## NaAl(SO4)2 in C2/m
r2SCAN meta-GGA results
bulk modulus: 51 GPa
shear modulus: 38 GPa
Young's modulus: 91 GPa

## NaNbSi2O7·3H2O in P1
HSE06 hybrid DFT results
theoretical least direct gap: 5.42 eV

## YFe₂Al₂ in I4/mmm, #139
r2SCAN meta-GGA results
net magnetic moment: 0.0 μB/atom

## Li₂FeVO₄ in P1, #1
r2SCAN+U results
net magnetic moment: 0.0 μB/atom

## filled skutterudite LaOs₄P₁₂ in Im-3, #204
a learned potential, at 300 K with vibrations, on a structure that the potential relaxed and DFT didn't results
volume at 300 K with vibrations by a learned potential: 15.59 Å³ per atom

## Mg₂CdAs₂ in P3m1, #156
r2SCAN meta-GGA results
volume: 22 Å³/atom

## PtCuSi in Pnma
r2SCAN meta-GGA results
formation energy: -0.4 eV/atom

## ordered Ga₀.₅Al₀.₅Cl₂ in I4₁/a, #88
r2SCAN+rVV10 results
volume: 26 Å³/atom

## RbNbS₂ in P6₃/mmc, #194
r2SCAN meta-GGA results
volume: 21 Å³/atom

## ordered W₀.₅Mo₀.₅O₃ in Pc, #7
r2SCAN+rVV10 results
energy above competing phases: 8 meV/atom

## TlGaSn2Se6 in P1, element: Tl
PET-MAD, harmonic, on a structure that the potential relaxed and DFT didn't results
lowest optical phonon at Γ (negative if imaginary) by a learned potential: 16 cm⁻¹
highest phonon at Γ without the LO shift by a learned potential: 251 cm⁻¹
lowest phonon among the waves that double the cell (negative if imaginary) by a learned potential: 11 cm⁻¹
most imaginary phonon (negative, or 0 if there is none) by a learned potential: 0 cm⁻¹
top of the phonon spectrum by a learned potential: 258 cm⁻¹
mean phonon frequency by a learned potential: 126 cm⁻¹

## ScPdH₃ in Cmcm, #63
r2SCAN meta-GGA results
formation energy: -0.5 eV/atom

## NaGe₃TaO₉ in P-6c2, #188
r2SCAN+rVV10 results
density: 4.59 g/cm³
cohesive energy: 5.55 eV/atom

## Na3AlF6 in R3, anion: F
r2SCAN meta-GGA results
energy of hydrolysis to HF: 0.73 eV per H₂O

## rhombohedral lanthanum cobalt manganite
PBEsol, harmonic results
top of the phonon spectrum by PBEsol: 628 cm⁻¹
most imaginary phonon (negative, or 0 if there is none) by PBEsol: 0 cm⁻¹
lowest optical phonon at Γ (negative if imaginary) by PBEsol: 37 cm⁻¹

## Al3AsSe2S in Amm2
r2SCAN+rVV10 with independent particles and HSE06's gap, at long wavelengths results
long-wave birefringence by independent particles: 0.011
long-wave refractive index by independent particles: 2.41

## CuC₄N₃ in Ima2, #46
HSE06 hybrid DFT results
theoretical least direct gap: 4.07 eV

## Ti₂WGe₂ in P4/mbm, #127
r2SCAN meta-GGA results
density: 9.12 g/cm³
energy above competing phases: 19 meV/atom
cohesive energy: 5.53 eV/atom
states at Fermi level: 0.31 per eV per atom

## actinium chloride in P6₃/m, #176, gap: HSE06, wavelength: 589, thickness: 500
r2SCAN+rVV10 results
theoretical Kane energy of the transition across the least direct gap: 0.00 eV

## CaBeF4 in I41/a
r2SCAN meta-GGA results
shear modulus: 45.8 GPa
Young's modulus: 118 GPa

## RbPb₄CuTe₅ in I-4, #82
r2SCAN meta-GGA results
density: 7.07 g/cm³
energy above competing phases: 40 meV/atom
cohesive energy: 2.99 eV/atom

## rubidium telluride in Pnma, #62
HSE06+D3 results
theoretical least direct gap: 2.72 eV
density: 3.93 g/cm³
energy above competing phases: -144 meV/atom
experiment: Rb2Te (phase not stated): density = 3.62 g/cm³ (pycnometric)

## ordered Sn₀.₂₅Ge₀.₇₅Te in R3m, #160
r2SCAN+rVV10 results
density: 6.10 g/cm³
cohesive energy: 3.29 eV/atom

## Mg₂PdIn₂ in I4/mmm, #139
r2SCAN+rVV10 results
width of the hyperbolic range of photon energy: 0.00 eV
chroma C*: 4
lightness L*: 94
redness a*: -1
yellowness b*: 4
least plasma energy over polarisations: 7.55 eV

## BaMg₂P₂ in P-3m1, #164, temperature: 600, doping: 21
a constant relaxation time in r2SCAN with spin-orbit coupling results
Seebeck coefficient with 10²¹ electrons per cm³ at 600 K from the bands alone: -80 μV/K
Seebeck coefficient with 10²¹ holes per cm³ at 600 K from the bands alone: 125 μV/K

## Ca2Rh5B4 in Fmmm
r2SCAN, for the best-conducting or the mean polarisation results
energy of the lowest plasmon for the best-conducting or the mean polarisation: 14.63 eV

## Li4Zn3O5 in C2, temperature: 300, carriers: holes, doping: 19
AMSET in r2SCAN results
mobility of holes at 300 K by AMSET: 9 cm²/(V s)
Seebeck coefficient with 10¹⁹ holes per cm³ at 300 K by AMSET: 362 μV/K
peak power factor with holes at 300 K by AMSET: 12.1 μW/(cm K²)

## silver tricyanomethanide in Ima2, #46
r2SCAN+D4 results
lowest optical vibration at Γ: 39 cm⁻¹
highest vibration at Γ, with the longitudinal shift: 2303 cm⁻¹

## FeTiO3 in P-1
r2SCAN+U results
net magnetic moment: 0.0 μB/atom

## Ca₂Cu₂Ga in Immm, #71
r2SCAN meta-GGA results
net magnetic moment: 0.0 μB/atom

## ZnBeSe₂ in I-42d, #122
HSE06 hybrid DFT results
net magnetic moment: 0.0 μB/atom

## Na₂PdO₃ in C2/m, #12
the Bethe-Salpeter equation (on r2SCAN's bands) results
total oscillator strength of the first bright exciton: 0.17 per nm³
height of the lowest singlet exciton above the lowest triplet: 427.7 meV
best-polarised oscillator strength of the first bright exciton: 0.5 per nm³
binding energy of the lowest singlet exciton by the Bethe-Salpeter equation: 0.932 eV
separation of the first bright exciton from the lowest singlet: 169 meV
separation of the lowest singlet from the first that isn't dark: 0.000 meV